Calculated properties

Ti2Mo3Si3 (space group Ibam) | MACE-MPA-0 (machine-learned potential) | shear modulus (Hill average) 106.2 GPa | Young's modulus (Hill average) 275.0 GPa | Poisson's ratio (Hill average) 0.295 | longitudinal speed of sound in a polycrystal 7.404 km/s | transverse speed of sound in a polycrystal 3.992 km/s | elastic Debye temperature 543.1 K
orthorhombic TaV3Pt4 (space group Fmm2) | SevenNet-0 (machine-learned potential) | shear modulus (Hill average) 28.73 GPa | Young's modulus (Hill average) 82.60 GPa | highest zone-centre vibration of the computed cell 212.4 cm⁻¹ | energy of mixing from VPt and TaPt in the Pmma structure -32.83 meV/atom | Poisson's ratio (Hill average) 0.438 | longitudinal speed of sound in a polycrystal 4.117 km/s
tetragonal TaMoWAl (space group I4/mmm) | MACE-MPA-0 (machine-learned potential) | shear modulus (Hill average) 67.33 GPa | Young's modulus (Hill average) 179.6 GPa | highest zone-centre vibration of the computed cell 328.8 cm⁻¹ | energy of mixing from Ta2WAl and Mo2WAl in the P4/mmm structure 9.839 meV/atom | Poisson's ratio (Hill average) 0.334 | longitudinal speed of sound in a polycrystal 4.647 km/s
tetragonal Mg5La2Y (space group I4/mmm) | PET-MAD-S 1.6 (machine-learned potential) | shear modulus (Hill average) 16.93 GPa | Young's modulus (Hill average) 42.99 GPa | Poisson's ratio (Hill average) 0.270 | longitudinal speed of sound in a polycrystal 3.852 km/s | transverse speed of sound in a polycrystal 2.164 km/s | elastic Debye temperature 236.0 K
trigonal Co4PdNi (space group P3m1) | EAM (force field) | shear modulus (Hill average) 57.94 GPa | Young's modulus (Hill average) 156.5 GPa | elastic constant C11 254.6 GPa | elastic constant C12 152.2 GPa | elastic constant C13 115.3 GPa | elastic constant C33 292.4 GPa
orthorhombic Ti3Fe5RuSi3 (space group Imm2) | HSE06 hybrid DFT | shear modulus (Hill average) 182.5 GPa | Young's modulus (Hill average) 443.8 GPa | Poisson's ratio (Hill average) 0.216 | longitudinal speed of sound in a polycrystal 8.294 km/s | transverse speed of sound in a polycrystal 4.992 km/s | elastic Debye temperature 728.4 K
tetragonal Zr4Nb4Ni (space group I4/mmm) | PET-OMat-S (machine-learned potential) | shear modulus (Hill average) 9.10 GPa | Young's modulus (Hill average) 26.60 GPa | elastic constant C11 151.3 GPa | elastic constant C12 105.5 GPa | elastic constant C13 103.3 GPa | elastic constant C33 128.7 GPa
Ta3W2Mo (space group P4/mmm) | MACE-MPA-0 (machine-learned potential) | shear modulus (Hill average) 88.31 GPa | Young's modulus (Hill average) 240.3 GPa | elastic constant C11 470.8 GPa | elastic constant C12 195.9 GPa | elastic constant C13 197.0 GPa | elastic constant C33 470.5 GPa
monoclinic Ti6AsPO (space group Cm) | MACE-MPA-0 (machine-learned potential) | shear modulus (Hill average) 74.32 GPa | Young's modulus (Hill average) 192.8 GPa | highest zone-centre vibration of the computed cell 381.1 cm⁻¹ | energy of mixing from Ti6As2O and Ti6P2O in the C2/m structure 2.566 meV/atom | Poisson's ratio (Hill average) 0.297 | longitudinal speed of sound in a polycrystal 6.930 km/s
tetragonal La2Au2Ga (space group P4/mbm) | PET-MAD-S 1.6 (machine-learned potential) | shear modulus (Hill average) 16.39 GPa | Young's modulus (Hill average) 45.50 GPa | elastic constant C11 72.70 GPa | elastic constant C12 64.33 GPa | elastic constant C13 59.96 GPa | elastic constant C33 100.8 GPa
Nb2RhAl3 (space group P63/mmc) | r2SCAN meta-GGA | shear modulus (Hill average) 102.2 GPa | Young's modulus (Hill average) 256.7 GPa | elastic constant C11 305.5 GPa | elastic constant C12 88.28 GPa | elastic constant C13 123.6 GPa | elastic constant C33 296.9 GPa
trigonal BaCaAsP (space group P3m1) | MACE-MPA-0 (machine-learned potential) | shear modulus (Hill average) 23.13 GPa | Young's modulus (Hill average) 58.26 GPa | energy of mixing from BaCaAs2 and BaCaP2 in the P-6m2 structure 14.30 meV/atom | Poisson's ratio (Hill average) 0.259 | longitudinal speed of sound in a polycrystal 4.260 km/s | transverse speed of sound in a polycrystal 2.428 km/s
rhombohedral Co3Ni (space group R-3m) | MEAM (force field) | shear modulus (Hill average) 88.64 GPa | Young's modulus (Hill average) 232.3 GPa | elastic constant C11 335.5 GPa | elastic constant C12 145.1 GPa | elastic constant C13 135.0 GPa | elastic constant C33 338.0 GPa
monoclinic InAl3As2Sb2 (space group Cm) | PET-OMat-S (machine-learned potential) | shear modulus (Hill average) 28.14 GPa | Young's modulus (Hill average) 71.46 GPa | Poisson's ratio (Hill average) 0.270 | Vickers hardness (empirical estimate) 4.249 GPa | longitudinal speed of sound in a polycrystal 4.536 km/s | transverse speed of sound in a polycrystal 2.547 km/s
monoclinic SnSi2Ge6C (space group Cm) | r2SCAN meta-GGA | shear modulus (Hill average) 58.48 GPa | Young's modulus (Hill average) 141.5 GPa | energy of mixing from SnSi8C and SnGe8C in the Cm structure 8.957 meV/atom | Poisson's ratio (Hill average) 0.210 | Vickers hardness (empirical estimate) 8.831 GPa | longitudinal speed of sound in a polycrystal 5.658 km/s
SrCoN2 (space group Cmce) | PET-OMat-S (machine-learned potential) | shear modulus (Hill average) 25.09 GPa | Young's modulus (Hill average) 68.66 GPa | highest zone-centre vibration of the computed cell 803.4 cm⁻¹ | Poisson's ratio (Hill average) 0.368 | longitudinal speed of sound in a polycrystal 4.846 km/s | transverse speed of sound in a polycrystal 2.211 km/s
orthorhombic Ti5Ir6Zn (space group Immm) | PET-OMat-S (machine-learned potential) | shear modulus (Hill average) 79.21 GPa | Young's modulus (Hill average) 210.9 GPa | Poisson's ratio (Hill average) 0.331 | longitudinal speed of sound in a polycrystal 4.817 km/s | transverse speed of sound in a polycrystal 2.421 km/s | elastic Debye temperature 328.3 K
hexagonal Y2AsSb (space group P6_3/mmc) | PET-MAD-S 1.6 (machine-learned potential) | shear modulus (Hill average) 44.63 GPa | Young's modulus (Hill average) 108.8 GPa | elastic constant C11 113.5 GPa | elastic constant C12 33.09 GPa | elastic constant C13 42.66 GPa | elastic constant C33 119.0 GPa
monoclinic Mg2Si2P3As (space group C2) | DFT (PBEsol) | shear modulus (Hill average) 30.46 GPa | Young's modulus (Hill average) 80.05 GPa | Poisson's ratio (Hill average) 0.314
tetragonal Sr2Au4InSi3 (space group P-4m2) | PET-OMat-S (machine-learned potential) | shear modulus (Hill average) 25.14 GPa | Young's modulus (Hill average) 67.97 GPa | elastic constant C11 107.1 GPa | elastic constant C12 43.04 GPa | elastic constant C13 70.87 GPa | elastic constant C33 119.9 GPa
orthorhombic K2PtI2Br2 (space group Cmmm) | MACE-MPA-0+D3(BJ) (machine-learned potential) | shear modulus (Hill average) 7.53 GPa | Young's modulus (Hill average) 18.48 GPa | highest zone-centre vibration of the computed cell 220.5 cm⁻¹ | energy of mixing from K2PtBr4 and K2PtI4 in the P4/mmm structure -8.430 meV/atom | Poisson's ratio (Hill average) 0.227 | longitudinal speed of sound in a polycrystal 2.180 km/s
monoclinic Y2Sc2AlN5 (space group C2/m) | DFT (PBEsol) | shear modulus (Hill average) 126.0 GPa | Young's modulus (Hill average) 310.2 GPa | Poisson's ratio (Hill average) 0.231 | longitudinal speed of sound in a polycrystal 8.422 km/s | transverse speed of sound in a polycrystal 4.983 km/s
monoclinic AlInGa2P3Sb (space group Pm) | PET-OMat-S (machine-learned potential) | shear modulus (Hill average) 35.00 GPa | Young's modulus (Hill average) 88.40 GPa | highest zone-centre vibration of the computed cell 408.6 cm⁻¹ | energy of mixing from In2Ga2P3Sb and Al2Ga2P3Sb in the R3m structure -2.199 meV/atom | Poisson's ratio (Hill average) 0.263 | Vickers hardness (empirical estimate) 5.285 GPa
rhombohedral RbCrSe2 (space group R3m) | HSE06 hybrid DFT | shear modulus (Hill average) 29.08 GPa | Young's modulus (Hill average) 72.24 GPa | elastic constant C11 88.75 GPa | elastic constant C12 27.38 GPa | elastic constant C13 23.79 GPa | elastic constant C33 92.85 GPa